Relaxed structures from a DFT study of these cases:
- Si on N's site with added H near the interface of Si3N4 on the polar faces of GaN
- Si on N's site near the interface of Si3N4 on the polar faces of GaN

They can include metastable forms and reference structures, such as a clean host or a free molecule. Learned potentials proposed many of the starting structures, and made any amorphous part.

A periodic cell (Ga75H21N145Si51, charge +4, net moment 1 μB), relaxed in r2SCAN:
292
Lattice="11.4786 0 0 -0.4415 11.4701 0 -0.2932 -0.2245 23.9293" pbc="T T T"
N 10.154 1.236 0.425
N 0.021 6.632 0.526
N 9.175 4.399 0.664
N 6.117 4.985 0.737
N 10.521 9.644 0.729
N 6.977 1.972 0.774
N 3.832 2.722 0.824
N 0.747 3.572 0.823
N 5.241 8.09 0.845
N 2.168 8.87 0.768
N 4.295 11.099 0.771
N 8.276 7.357 0.89
N 1.674 0.472 0.983
N 3.039 5.775 0.988
N 7.397 10.42 0.976
Ga 8.715 2.505 1.238
Ga 10.098 7.844 1.3
Ga 0.809 10.123 1.342
Ga 9.204 10.981 1.277
Ga 6.531 0.287 1.449
Ga 0.303 1.747 1.382
Ga 5.698 3.182 1.4
Ga 10.923 4.88 1.395
Ga 7.842 5.556 1.422
Ga 4.828 6.287 1.401
Ga 1.712 7.09 1.352
Ga 3.458 0.926 1.475
Ga 2.541 4.001 1.482
Ga 6.982 8.636 1.508
Ga 3.913 9.35 1.476
N 0.349 1.735 3.327
N 8.786 2.502 3.254
N 10.955 4.813 3.305
N 7.854 5.532 3.335
N 4.791 6.314 3.345
N 1.704 7.094 3.302
N 10.095 7.847 3.267
N 0.815 10.142 3.293
N 9.201 10.947 3.255
N 6.522 0.2 3.394
N 3.459 0.95 3.397
N 5.64 3.256 3.353
N 2.559 4.011 3.395
N 6.97 8.625 3.41
N 3.892 9.369 3.389
Ga -0.053 6.579 3.934
Ga 8.301 7.326 3.925
Ga 10.512 9.668 3.902
Ga 1.673 0.453 4.003
Ga 10.067 1.232 3.989
Ga 7.005 1.995 3.96
Ga 3.901 2.739 4.033
Ga 0.786 3.511 4.001
Ga 9.194 4.264 3.965
Ga 6.091 5.02 4.001
Ga 3.018 5.809 3.995
Ga 5.214 8.093 4.038
Ga 2.116 8.874 4.007
Ga 7.445 10.426 3.992
Ga 4.344 11.154 4.057
N 8.272 7.318 5.848
N 10.09 1.223 5.946
N 7.002 1.983 5.925
N 0.81 3.497 5.943
N 9.208 4.276 5.918
N 6.093 5.024 5.937
N 3.015 5.801 5.939
N -0.037 6.538 5.862
N 10.53 9.666 5.856
N 7.458 10.407 5.948
N 1.682 0.449 5.955
N 3.891 2.739 5.969
N 5.205 8.092 5.968
N 2.104 8.875 5.952
N 4.338 11.155 5.991
Ga 10.07 7.825 6.303
Ga 7.863 5.543 6.529
Ga 6.988 8.621 6.546
Ga 6.561 0.202 6.598
Ga 3.445 0.96 6.621
Ga 0.374 1.723 6.625
Ga 8.757 2.493 6.58
Ga 5.667 3.235 6.583
Ga 2.572 4.016 6.603
Ga 10.976 4.776 6.565
Ga 4.78 6.298 6.592
Ga 1.701 7.081 6.574
Ga 3.876 9.37 6.604
Ga 0.787 10.15 6.63
Ga 9.219 10.909 6.609
N 8.748 2.524 8.531
N 5.659 3.215 8.533
N 11.011 4.722 8.527
N 7.826 5.51 8.475
N 4.803 6.286 8.543
N 1.778 7.079 8.528
N 6.929 8.651 8.501
N 3.86 9.367 8.542
N 6.555 0.188 8.559
N 3.472 0.978 8.57
N 0.397 1.714 8.599
N 2.584 4.013 8.564
Si 10.128 8.015 8.578
N 0.853 10.208 8.607
N 9.213 10.977 8.578
Ga 9.2 4.309 9.138
Ga 5.169 8.097 9.148
Ga 10.074 1.29 9.21
Ga 6.996 1.972 9.187
Ga 3.909 2.742 9.221
Ga 6.093 4.968 9.167
Ga 3.064 5.775 9.213
Ga 0.162 6.376 9.241
Ga 8.02 7.253 9.199
Ga 2.116 8.876 9.25
Ga 7.46 10.408 9.205
Ga 4.328 11.141 9.178
Ga 1.759 0.483 9.303
Ga 0.859 3.464 9.259
Ga 10.625 9.991 9.536
N 9.2 4.349 11.058
N 6.145 4.982 11.118
N -0.031 6.606 11.113
N 8.32 7.371 11.071
N 5.244 8.049 11.082
N 4.286 11.091 11.115
N 10.066 1.261 11.151
N 6.998 1.962 11.156
N 3.908 2.756 11.182
N 3.017 5.793 11.168
N 2.14 8.837 11.204
N 7.453 10.402 11.171
N 1.738 0.44 11.285
N 0.837 3.523 11.256
N 10.578 9.833 11.493
Ga 6.485 0.156 11.714
Ga 8.772 2.574 11.714
Ga 10.953 4.839 11.706
Ga 4.812 6.254 11.719
Ga 10.105 7.932 11.724
Ga 6.985 8.618 11.735
Ga 5.68 3.212 11.782
Ga 7.872 5.603 11.759
Ga 3.934 9.288 11.769
Ga 3.511 0.961 11.878
Ga 0.356 1.704 11.878
Ga 2.617 4.033 11.909
Ga 1.704 7.059 11.858
Ga 9.111 11.05 11.972
Ga 0.968 10.13 12.097
H 0.208 1.531 13.415
N 6.129 -0.016 13.547
H 3.787 1.123 13.456
N 8.931 2.952 13.568
N 10.781 5.189 13.616
N 5.002 6.097 13.619
N 10.002 7.8 13.62
N 6.985 8.277 13.606
N 8.066 5.769 13.664
N 2.997 4.231 13.85
N 1.425 7.093 13.772
N 4.066 8.671 13.758
N 5.602 3.126 13.89
N 9.045 -0.009 13.959
H -0.035 4.521 14.043
N 1.589 9.794 13.99
H 6.584 3.361 14.09
Si 9.137 4.567 14.119
H 4.269 9.608 14.142
Si 8.408 7.417 14.162
Si 5.499 7.613 14.216
Si -0.219 6.826 14.28
Si 4.632 4.638 14.397
H 0.459 2.671 14.473
Si 2.403 8.319 14.514
H 9.348 10.966 14.511
Si 5.636 1.31 14.573
Si 6.978 11.157 14.631
Si 8.842 1.714 14.731
N 0.545 3.415 15.171
N 7.267 1.357 15.296
Si 2.139 3.948 15.329
Si 0.904 10.587 15.27
N 1.532 0.801 15.496
N 10.68 10.639 15.684
N 9.193 4.32 15.784
N 4.663 0.482 15.893
N 10.106 1.835 15.921
N 3.329 2.784 15.885
N 5.703 7.635 15.921
N 8.48 7.859 15.862
N 6.591 10.16 15.933
N -0.381 6.788 16.025
N 4.749 4.828 16.116
Si 10.606 3.459 16.206
N 2.818 8.03 16.195
Si -0.098 0.798 16.284
Si 3.032 1.164 16.256
H 9.029 5.111 16.395
N 1.967 5.284 16.422
Si 7.048 8.577 16.453
Si 9.811 7.583 16.91
Si 4.393 7.933 16.922
N 1.299 10.028 16.907
Si 5.284 10.866 16.924
Si 4.584 3.352 17.014
H 6.447 2.053 17.074
Si 3.469 5.407 17.222
Si 0.498 5.763 17.173
Si -0.356 10.19 17.308
N 4.255 9.587 17.532
N 11.093 4.209 17.636
Si 2.52 9.169 17.615
N 5.714 2.345 17.728
H 6.823 6.03 17.843
N 2.602 1.357 17.908
N -0.124 0.314 18.009
N 10.313 8.909 17.951
N 9.411 6.428 18.1
N 4.089 6.698 18.12
N 6.867 0.112 18.176
H 1.95 0.657 18.244
N 3.505 3.991 18.195
N 7.094 8.754 18.162
N 0.614 6.746 18.605
H 8.755 2.141 18.65
Si 7.939 5.983 18.801
Si 2.678 2.717 18.941
Si 7.384 10.348 18.884
N 9.653 2.2 19.126
Si 10.075 3.879 19.072
Si 5.934 1.254 19.165
N 8.373 4.42 19.349
N 2.125 8.842 19.343
Si 10.364 0.675 19.412
Si 10.575 6.508 19.387
N 8.989 10.662 19.505
Si 6.514 8.116 19.727
Si 10.12 9.288 19.653
Si 4.295 6.279 19.842
Si 1.621 7.264 19.946
N 4.992 -0.081 19.96
N 1.318 3.019 19.985
N 3.824 2.286 20.113
N 10.953 4.973 20.099
N 5.436 4.892 20.17
N 2.581 5.85 20.278
N 7.506 6.85 20.257
N 9.912 7.764 20.333
N 4.906 7.918 20.291
N 6.65 9.746 20.323
N 6.407 2.463 20.377
Si 7.124 4.025 20.431
N 2.149 0.311 20.492
Si 1.155 4.654 20.613
N -0.016 9.876 20.612
Si 1.725 10.055 20.579
Si 4.902 3.356 20.748
Si 3.781 0.725 20.784
Si 4.794 9.723 20.806
Si 1.128 1.575 21.044
N 10.991 0.924 21.131
H -0.379 10.691 21.122
Si 8.699 7.369 21.471
H 0.183 8.227 21.53
N 0.723 7.36 21.573
N 3.141 9.872 21.684
Si 7.275 10.086 21.915
N 8.363 0.285 22.138
N 7.359 4.298 22.17
N 0.816 4.821 22.343
N 8.22 8.742 22.333
N 4.494 3.643 22.406
N 9.553 6.014 22.359
N 5.541 10.136 22.414
H 7.556 0.829 22.466
N 4.073 0.931 22.469
Si 9.797 1.258 22.465
N 10.122 3.034 22.505
N 1.651 2.24 22.567
H 5.478 6.126 22.551
Si -0.162 6.228 22.624
Si 8.965 4.393 22.819
Si 5.784 4.726 22.91
Si 4.063 10.821 22.943
Si 3.431 2.396 23.026
Si 0.363 3.337 23.023
H 10.124 9.389 23.637
H 1.943 8.632 23.674
H 7.927 7.295 23.808
H 4.986 7.928 23.754
H 6.884 10.128 23.921

A periodic cell (Ga75H21N145Si51, charge -1), relaxed in r2SCAN:
292
Lattice="11.4786 0 0 -0.4415 11.4701 0 -0.2932 -0.2245 23.9293" pbc="T T T"
N 10.161 1.239 0.427
N 0.034 6.628 0.522
N 9.18 4.399 0.663
N 10.536 9.644 0.745
N 1.69 0.443 0.807
N 6.991 1.963 0.793
N 3.839 2.713 0.837
N 0.765 3.561 0.823
N 6.125 4.976 0.753
N 3.062 5.768 0.83
N 2.174 8.858 0.79
N 4.302 11.093 0.785
N 8.289 7.355 0.896
N 5.248 8.078 0.875
N 7.4 10.413 0.977
Ga 8.734 2.498 1.258
Ga 1.796 7.032 1.333
Ga 10.127 7.843 1.307
Ga 0.851 10.187 1.342
Ga 9.215 10.98 1.276
Ga 0.404 1.675 1.357
Ga 5.692 3.169 1.413
Ga 10.946 4.863 1.395
Ga 7.841 5.554 1.434
Ga 4.747 6.26 1.41
Ga 6.526 0.278 1.468
Ga 3.368 0.902 1.461
Ga 2.584 4.088 1.461
Ga 6.983 8.625 1.523
Ga 3.908 9.338 1.497
N 9.2 10.958 3.243
N 0.357 1.731 3.333
N 8.795 2.502 3.271
N 10.963 4.807 3.299
N 7.867 5.527 3.338
N 1.714 7.095 3.306
N 10.103 7.845 3.258
N 0.837 10.127 3.304
N 6.532 0.195 3.414
N 3.471 0.944 3.408
N 5.652 3.252 3.367
N 2.57 4.002 3.398
N 4.815 6.315 3.372
N 6.982 8.629 3.42
N 3.9 9.364 3.413
Ga -0.033 6.58 3.936
Ga 8.32 7.326 3.94
Ga 10.534 9.678 3.875
Ga 1.68 0.438 3.998
Ga 10.09 1.231 3.998
Ga 7.014 1.995 3.975
Ga 3.898 2.733 4.032
Ga 0.803 3.504 3.997
Ga 9.211 4.271 3.98
Ga 6.101 5.026 4.017
Ga 3.023 5.808 3.987
Ga 2.106 8.86 4.023
Ga 7.464 10.421 4.013
Ga 5.225 8.083 4.059
Ga 4.342 11.152 4.068
N -0.029 6.529 5.837
N 8.277 7.317 5.837
N 10.538 9.721 5.782
N 7.013 1.978 5.942
N 0.817 3.497 5.946
N 9.218 4.278 5.928
N 3.022 5.801 5.943
N 1.692 0.443 5.975
N 10.094 1.223 5.97
N 3.902 2.733 5.978
N 6.107 5.019 5.951
N 5.209 8.096 5.988
N 2.096 8.875 5.983
N 7.477 10.403 5.977
N 4.349 11.149 6.011
Ga 10.101 7.882 6.371
Ga 6.575 0.193 6.615
Ga 3.45 0.956 6.628
Ga 0.388 1.73 6.635
Ga 8.77 2.503 6.598
Ga 5.675 3.237 6.596
Ga 2.579 4.021 6.604
Ga 10.99 4.797 6.59
Ga 7.882 5.563 6.561
Ga 4.784 6.293 6.602
Ga 1.681 7.069 6.604
Ga 7.011 8.599 6.59
Ga 3.869 9.36 6.624
Ga 0.754 10.138 6.632
Ga 9.254 10.888 6.623
N 5.66 3.196 8.548
N 11.036 4.677 8.541
N 7.804 5.486 8.492
N 1.828 7.043 8.541
N 6.849 8.654 8.525
N 6.584 0.177 8.579
N 3.474 0.963 8.585
N 0.422 1.723 8.613
N 8.758 2.527 8.551
N 2.603 4 8.57
N 4.817 6.271 8.552
Ga 10.112 7.97 8.568
N 3.799 9.373 8.564
N 0.74 10.246 8.683
N 9.317 10.982 8.655
Ga 9.218 4.348 9.137
Ga 5.139 8.093 9.15
Ga 10.104 1.323 9.224
Ga 7.009 1.97 9.195
Ga 3.913 2.735 9.226
Ga 6.108 4.967 9.17
Ga 3.071 5.772 9.213
Ga 0.081 6.455 9.209
Ga 8.12 7.295 9.182
Ga 2.047 8.839 9.242
Ga 7.488 10.356 9.198
Ga 4.335 11.126 9.179
Ga 1.754 0.497 9.325
Ga 0.868 3.483 9.262
Si 10.587 9.897 9.378
N 9.2 4.356 11.074
N 6.135 4.966 11.129
N 8.245 7.348 11.125
N 5.216 8.052 11.093
N 4.282 11.091 11.123
N 10.07 1.284 11.167
N 6.999 1.958 11.17
N 3.904 2.752 11.189
N 3.031 5.789 11.165
N 0.011 6.561 11.155
N 2.124 8.83 11.205
N 7.443 10.395 11.171
N 1.748 0.451 11.319
N 0.844 3.509 11.272
N 10.575 9.846 11.264
Ga 10.086 7.883 11.581
Ga 6.486 0.15 11.712
Ga 8.769 2.591 11.717
Ga 10.966 4.836 11.71
Ga 4.81 6.25 11.72
Ga 6.964 8.602 11.736
Ga 5.673 3.212 11.791
Ga 7.853 5.605 11.769
Ga 3.912 9.283 11.76
Ga 3.523 0.972 11.88
Ga 0.36 1.716 11.896
Ga 2.612 4.05 11.936
Ga 1.706 7.031 11.864
Ga 9.117 11.044 11.893
Ga 0.943 10.122 12.038
H 0.192 1.514 13.43
N 6.103 -0.028 13.545
H 3.876 1.153 13.481
N 8.924 2.967 13.578
N 10.774 5.2 13.636
N 5.016 6.106 13.62
N 10 7.84 13.553
N 6.969 8.313 13.629
N 8.067 5.787 13.688
N 2.955 4.271 13.813
N 1.413 7.126 13.78
N 4.054 8.679 13.768
N 9.02 0.002 13.947
N 5.58 3.137 13.875
N 1.576 9.818 13.979
H 6.552 3.375 14.105
H -0.032 4.549 14.068
Si 9.133 4.584 14.126
Si 8.412 7.448 14.124
H 4.262 9.619 14.139
Si -0.232 6.86 14.24
Si 5.495 7.613 14.215
Si 4.563 4.648 14.363
Si 5.557 1.309 14.548
H 0.441 2.661 14.46
Si 2.387 8.335 14.506
H 9.319 10.974 14.491
Si 6.95 11.169 14.622
Si 8.813 1.719 14.725
N 0.551 3.389 15.172
N 7.23 1.366 15.276
Si 2.175 3.901 15.275
Si 0.896 10.598 15.265
N 1.517 0.805 15.511
N 10.671 10.64 15.688
N 9.188 4.315 15.791
N 8.487 7.889 15.842
N 4.643 0.439 15.908
N 10.085 1.831 15.92
N 3.365 2.729 15.857
N 5.697 7.641 15.928
N 6.585 10.173 15.937
N -0.391 6.805 16.006
N 4.712 4.825 16.096
Si 10.609 3.452 16.188
N 2.807 8.042 16.197
Si -0.108 0.804 16.283
Si 3.018 1.167 16.286
H 9.053 5.114 16.398
N 1.956 5.254 16.402
Si 7.046 8.589 16.437
Si 9.807 7.595 16.892
Si 4.381 7.925 16.921
N 1.294 10.034 16.91
Si 5.269 10.861 16.923
Si 4.538 3.333 16.983
H 6.411 2.041 17.051
Si 0.499 5.762 17.141
Si 3.45 5.388 17.208
Si -0.36 10.2 17.309
N 11.079 4.213 17.618
Si 2.515 9.168 17.613
N 4.254 9.575 17.551
N 5.694 2.347 17.716
H 6.812 6.041 17.832
N 2.592 1.342 17.934
N 10.308 8.917 17.948
N -0.144 0.319 18.009
N 9.397 6.439 18.082
N 4.069 6.689 18.111
N 6.86 0.117 18.177
N 3.497 3.994 18.202
N 7.096 8.762 18.154
H 2.047 0.602 18.348
N 0.607 6.749 18.583
H 8.746 2.139 18.65
Si 7.929 5.989 18.788
Si 2.67 2.724 18.936
Si 7.377 10.355 18.881
Si 5.919 1.268 19.15
N 9.644 2.205 19.123
Si 10.065 3.886 19.051
N 8.356 4.424 19.331
N 2.11 8.845 19.345
Si 10.363 0.684 19.422
Si 10.569 6.512 19.365
N 8.981 10.67 19.509
Si 6.505 8.121 19.718
Si 10.113 9.294 19.65
Si 4.279 6.27 19.83
Si 1.606 7.262 19.941
N 4.98 -0.069 19.953
N 1.293 3.021 19.958
N 3.809 2.295 20.124
N 10.93 4.979 20.073
N 5.428 4.895 20.165
N 7.5 6.854 20.244
N 2.566 5.853 20.271
N 9.902 7.767 20.316
N 4.899 7.918 20.278
N 6.641 9.75 20.317
N 6.4 2.47 20.363
Si 7.114 4.036 20.431
N 2.145 0.312 20.51
Si 1.125 4.648 20.607
N -0.026 9.884 20.608
Si 1.721 10.057 20.592
Si 3.778 0.735 20.798
Si 4.895 3.361 20.753
Si 4.784 9.734 20.806
N 10.992 0.931 21.133
Si 1.133 1.593 21.052
H -0.384 10.702 21.119
Si 8.697 7.365 21.465
H 0.168 8.228 21.52
N 0.707 7.362 21.557
N 3.142 9.872 21.682
Si 7.266 10.092 21.915
N 8.366 0.284 22.14
N 7.362 4.298 22.165
N 0.776 4.824 22.313
N 8.21 8.743 22.309
N 4.516 3.632 22.408
N 9.546 6.019 22.351
N 5.534 10.147 22.403
H 7.569 0.816 22.514
N 4.083 0.935 22.473
Si 9.805 1.261 22.498
N 1.682 2.3 22.528
N 10.125 3.034 22.502
H 5.496 6.115 22.555
Si -0.162 6.231 22.641
Si 8.969 4.389 22.825
Si 5.783 4.717 22.939
Si 3.43 2.401 23.048
Si 0.385 3.347 23.035
Si 4.055 10.826 22.967
H 1.962 8.633 23.699
H 10.169 9.406 23.654
H 7.934 7.281 23.816
H 4.973 7.903 23.784
H 6.876 10.115 23.926

A periodic cell (Ga75H21N145Si51, charge +2, net moment 1 μB), relaxed in r2SCAN:
292
Lattice="11.4786 0 0 -0.4415 11.4701 0 -0.2932 -0.2245 23.9293" pbc="T T T"
H 7.296 10.252 0.014
N 10.163 1.208 0.429
N 0.028 6.611 0.538
N 9.181 4.384 0.674
N 1.69 0.405 0.838
N 6.996 1.941 0.78
N 3.838 2.693 0.832
N 0.76 3.547 0.828
N 6.131 4.959 0.76
N 2.17 8.834 0.825
N 10.544 9.61 0.776
N 4.303 11.073 0.771
N 3.058 5.755 0.856
N 8.304 7.33 0.921
N 5.27 8.058 0.885
N 7.43 10.377 1.006
Ga 8.74 2.473 1.232
Ga 0.407 1.656 1.339
Ga 1.785 7.006 1.349
Ga 10.133 7.816 1.333
Ga 9.244 10.947 1.311
Ga 6.537 0.246 1.423
Ga 3.377 0.88 1.443
Ga 5.695 3.145 1.391
Ga 10.947 4.852 1.407
Ga 4.754 6.242 1.4
Ga 0.844 10.156 1.379
Ga 2.585 4.064 1.452
Ga 7.845 5.534 1.45
Ga 3.922 9.317 1.475
Ga 7.002 8.59 1.552
N 0.365 1.708 3.322
N 8.808 2.461 3.254
N 10.973 4.797 3.328
N 1.698 7.059 3.343
N 10.11 7.806 3.299
N 9.239 10.894 3.301
N 6.549 0.16 3.385
N 3.485 0.914 3.396
N 5.664 3.223 3.354
N 2.58 3.971 3.395
N 7.882 5.51 3.372
N 4.823 6.287 3.373
N 3.921 9.334 3.4
N 0.815 10.087 3.365
N 7.015 8.58 3.46
Ga 7.023 1.959 3.937
Ga 1.692 0.42 3.962
Ga 10.106 1.198 3.972
Ga 3.912 2.702 4.006
Ga 0.814 3.475 3.97
Ga 9.218 4.223 3.957
Ga 6.105 4.992 3.996
Ga 3.034 5.775 3.957
Ga -0.047 6.565 3.991
Ga 8.36 7.293 3.994
Ga 5.239 8.051 4.039
Ga 2.136 8.83 3.998
Ga 10.536 9.587 3.97
Ga 7.471 10.395 3.99
Ga 4.361 11.126 4.035
N 1.705 0.414 5.947
N 10.119 1.166 5.949
N 7.026 1.942 5.918
N 0.83 3.465 5.93
N 9.227 4.214 5.912
N 6.115 4.986 5.942
N 3.035 5.772 5.929
N 8.343 7.282 5.945
N 3.917 2.704 5.962
N -0.052 6.523 5.95
N 5.247 8.062 5.982
N 2.151 8.841 5.959
N 10.537 9.539 5.97
N 7.489 10.376 5.957
N 4.373 11.124 5.987
Ga 7.885 5.479 6.528
Ga 7.025 8.588 6.547
Ga 6.59 0.168 6.587
Ga 3.473 0.927 6.591
Ga 0.402 1.695 6.595
Ga 8.781 2.434 6.565
Ga 5.689 3.197 6.57
Ga 2.595 3.988 6.568
Ga 10.99 4.721 6.554
Ga 4.798 6.263 6.57
Ga 1.726 7.047 6.55
Ga 10.093 7.75 6.642
Ga 3.919 9.341 6.586
Ga 0.825 10.108 6.562
Ga 9.253 10.855 6.58
N 8.79 2.421 8.527
N 5.693 3.188 8.529
N 2.603 3.997 8.533
N 10.999 4.721 8.509
N 7.876 5.472 8.468
N 4.795 6.267 8.523
N 1.675 7.075 8.499
N 7.085 8.584 8.5
N 3.916 9.33 8.535
N 6.621 0.134 8.56
N 3.495 0.931 8.556
N 0.424 1.71 8.577
N 0.786 10.15 8.574
N 9.372 10.826 8.589
Ga -0.129 6.567 9.018
Ga 8.428 7.254 8.995
Ga 9.215 4.23 9.101
Ga 6.124 4.976 9.13
Ga 5.28 8.051 9.105
Ga 1.756 0.467 9.243
Ga 10.142 1.213 9.206
Ga 7.021 1.934 9.187
Ga 3.925 2.728 9.19
Ga 0.867 3.495 9.214
Ga 3.012 5.782 9.162
Ga 2.154 8.825 9.177
Si 10.653 9.719 9.155
Ga 7.526 10.35 9.202
Ga 4.374 11.111 9.166
N 8.393 7.356 10.939
N 10.68 9.638 10.918
N 9.218 4.295 11.033
N -0.039 6.596 10.966
N 5.288 8.044 11.042
N 10.114 1.21 11.148
N 3.919 2.754 11.149
N 6.163 4.983 11.083
N 3.029 5.797 11.109
N 2.194 8.817 11.139
N 4.334 11.087 11.111
N 1.763 0.443 11.227
N 7.02 1.947 11.155
N 0.858 3.52 11.212
N 7.525 10.395 11.177
Ga 10.134 7.86 11.535
Ga 10.977 4.836 11.596
Ga 7.902 5.602 11.648
Ga 7.043 8.583 11.644
Ga 8.795 2.518 11.725
Ga 4.823 6.252 11.672
Ga 3.979 9.278 11.716
Ga 6.54 0.15 11.757
Ga 3.544 0.969 11.836
Ga 0.39 1.719 11.849
Ga 5.692 3.218 11.757
Ga 1.698 7.035 11.752
Ga 0.975 10.123 11.827
Ga 2.627 4.049 11.9
Ga 9.308 10.919 11.85
H 0.281 1.551 13.387
H 3.755 1.177 13.452
N 10.798 5.222 13.541
N 6.982 8.301 13.54
N 6.032 0.092 13.572
N 8.878 2.997 13.564
N 8.141 5.843 13.57
N 5.005 6.138 13.574
N 10.05 7.899 13.571
N 1.415 7.123 13.687
N 4.047 8.716 13.718
N 5.524 3.201 13.809
N 2.93 4.306 13.777
Ga 10.386 9.833 13.803
H -0.013 4.553 13.973
N 1.473 9.773 13.97
H 6.495 3.406 14.07
Si 9.15 4.606 14.057
Si 8.367 7.452 14.117
H 4.251 9.654 14.103
N 8.838 0.195 14.152
Si -0.169 6.799 14.248
Si 5.49 7.642 14.164
Si 4.536 4.689 14.329
H 0.419 2.682 14.42
Si 2.392 8.316 14.466
Si 5.429 1.414 14.566
Si 7.257 -0.137 14.724
Si 8.677 1.851 14.819
H 9.082 11.231 14.761
N 0.531 3.417 15.125
Si 2.162 3.921 15.243
Si 1.024 10.643 15.313
N 7.058 1.538 15.366
N 1.491 0.84 15.526
N 10.713 10.598 15.63
N 9.199 4.361 15.723
N 3.366 2.746 15.822
N 8.486 7.953 15.799
N 4.556 0.429 15.921
N 10.051 1.872 15.935
N 5.7 7.671 15.875
N 6.506 10.214 15.934
N -0.399 6.808 15.979
N 4.685 4.85 16.066
N 2.801 8.048 16.147
Si 10.608 3.485 16.165
Si -0.144 0.831 16.268
Si 2.993 1.21 16.322
H 9.012 5.12 16.365
N 1.931 5.272 16.366
Si 7.019 8.64 16.423
Si 9.787 7.593 16.883
Si 4.379 7.923 16.886
N 1.32 10.054 16.926
H 6.357 2.053 17.045
Si 4.524 3.363 16.981
Si 5.205 10.873 16.952
Si 0.489 5.758 17.149
Si 3.423 5.408 17.184
Si -0.339 10.185 17.318
N 11.063 4.23 17.601
Si 2.519 9.141 17.636
N 4.234 9.553 17.552
N 5.645 2.355 17.725
H 6.792 6.041 17.814
N 2.526 1.397 17.939
N 10.297 8.916 17.919
N -0.185 0.3 17.951
N 9.372 6.439 18.054
N 4.044 6.706 18.084
N 7.085 8.774 18.132
N 6.824 0.127 18.172
N 3.462 4.02 18.178
H 2.031 0.639 18.382
H 8.736 2.141 18.628
N 0.586 6.759 18.569
Si 7.903 5.986 18.777
Si 2.649 2.763 18.949
Si 7.348 10.368 18.873
Si 10.049 3.887 19.048
N 9.638 2.204 19.093
Si 5.889 1.282 19.154
N 8.342 4.423 19.316
N 2.087 8.839 19.34
Si 10.339 0.683 19.412
Si 10.546 6.512 19.352
N 8.963 10.671 19.48
Si 10.085 9.294 19.641
Si 6.489 8.124 19.706
Si 4.263 6.274 19.819
N 4.951 -0.067 19.936
Si 1.583 7.261 19.948
N 1.271 3.035 19.966
N 3.795 2.307 20.116
N 10.912 4.984 20.063
N 5.41 4.899 20.152
N 7.484 6.856 20.227
N 2.546 5.858 20.26
N 9.876 7.765 20.295
N 4.88 7.92 20.255
N 6.624 9.751 20.303
N 6.387 2.473 20.364
Si 7.104 4.035 20.428
N 2.124 0.316 20.494
Si 1.105 4.655 20.616
N -0.047 9.89 20.575
Si 1.703 10.061 20.588
Si 3.757 0.742 20.788
Si 4.884 3.368 20.756
Si 4.763 9.732 20.795
Si 1.115 1.595 21.049
N 10.974 0.929 21.112
H -0.407 10.706 21.09
Si 8.677 7.364 21.462
H 0.136 8.224 21.514
N 0.681 7.363 21.554
N 3.12 9.867 21.67
Si 7.242 10.091 21.906
N 8.349 0.28 22.13
N 7.356 4.298 22.163
N 0.757 4.823 22.318
N 8.192 8.744 22.303
N 4.507 3.631 22.412
N 9.533 6.021 22.354
N 5.515 10.139 22.389
H 7.549 0.823 22.481
N 4.066 0.929 22.462
Si 9.79 1.246 22.49
N 1.665 2.29 22.531
N 10.114 3.021 22.507
H 5.488 6.111 22.565
Si -0.179 6.229 22.648
Si 8.961 4.384 22.828
Si 5.781 4.713 22.942
Si 3.421 2.395 23.041
Si 0.372 3.341 23.037
Si 4.039 10.817 22.951
H 1.931 8.613 23.732
H 10.183 9.376 23.684
H 7.953 7.249 23.839
H 5.02 7.888 23.794
